DFT results

With r²SCAN+rVV10 with HSE06 band edges, we obtain for a Li_Cd center in cadmium zinc selenide CdZnSe₂ (space group P4̄m2, #115) (in the growth that favours it most) a formation energy with Fermi level in mid gap of 0.14 eV.
Calculations on a Hᵢ center in delafossite CuScO₂ (space group R3̄m, #166) with HSE06 yield a transition level above valence band (+1/0) of 1.57 eV, a transition level below conduction band (+1/0) of 2.03 eV, a transition level above valence band (0/-1) of 2.03 eV and a transition level below conduction band (0/-1) of 1.57 eV.
With r²SCAN with HSE06 band edges, we obtain for Be on B's site in Sr3(BO3)P (space group P63/mmc) (remark: further charges may be stable) a unpaired electrons (charge 0) of 1 and a unpaired electrons (charge -1) of 0.00.
With r²SCAN, we obtain for the gadolinium molybdenum oxide Gd₂Mo₃O₁₂ (space group C2/c, #15) a nearest neighbours (Mo–O) of 1.74 Å and a nearest neighbours (Gd–O) of 2.35 Å.
Calculations on a V_Ge center in olivine-type Mg₂GeS₄ with r²SCAN with HSE06 band edges (remark: further charges may be stable) yield a unpaired electrons (charge +2) of 0.00, a unpaired electrons (charge +1) of 1, a unpaired electrons (charge 0) of 0.00, a unpaired electrons (charge -3) of 1 and a unpaired electrons (charge -4) of 0.00.
With r²SCAN, we obtain for a disordered solid solution of MgZnO (Mg content 93.8%) (space group Fm3̄m, #225) a formation energy of -2.88 eV per atom.
Calculations on a V_Cu center in chalcopyrite CuInS₂ (space group I4̄2d, #122) with r²SCAN with HSE06 band edges yield a transition level above valence band (0/-1) of 0.07 eV and a transition level below conduction band (0/-1) of 1.13 eV.
With r²SCAN+rVV10, we obtain for a (001) slab of Mg₂P₂Se₆ (space group C2/m, #12) (outermost layer 3 Se, subsurface P) an outer atoms move out from slab middle (Se) of 0.00 Å.